DFT results

the transition state for diffusion of C into the Si-terminated MnP-type RhSi(011) surface (b < a < c, 1.3 × 10¹⁴ cm⁻² C, between the most stable sites down to 2.15 Å and from 2.15 to 4.3 Å below the surface) was studied in rev-vdW-DF2, where its smaller of the two carbon normal-mode frequencies transverse to the reaction path with the host immobilized equals 372 cm⁻¹ and its higher of the two C vibrational frequencies perpendicular to the path (host atoms fixed) equals 479 cm⁻¹. Within DFT (r2SCAN), one additional C atom incorporated in an amorphous Ti35Si22N43 matrix (single model cell, deepest site, distances to Ti of 2.04, 2.11, 2.11, 2.12, 2.15, 2.18 Å) (remark: a most stable site has a host atom moved to another place, and a lower one may have been missed; a learned potential made the glass) is found to have a lowest of the three local vibrational mode (LVM) frequencies of C in the frozen host of 558 cm⁻¹, a second-highest of the three vibrational frequencies of C in the frozen host of 626 cm⁻¹ and a carbon vibrational wavenumber in the fixed host (highest of three modes) of 666 cm⁻¹.